According to WC, the (010) facet of Ca5LaN4 (C2/m) (thickness t = 3.6 Å) has an average DOS within approximately ±0.2 eV of the Fermi level of 0.230 states/eV per atom.